Simulation summary

gas-phase ligand transfer Sc(N(CH3)2)3 + SiH2Cl2 -> Sc(N(CH3)2)2Cl + SiH2ClN(CH3)2; ωB97X-D3(BJ); r_Sc–Cl (new bond in product 1) 2.35 Å; Mayer bond index for the Sc-Cl bond formed in the first product 0.95; Hirshfeld stockholder charge on the first product's scandium atom 0.68 e; newly formed Si–N bond distance in product 2 1.70 Å; second-product Mayer bond order for the newly created Si–N bond 1.21; Hirshfeld (stockholder) charge on the second product's Si atom 0.36 e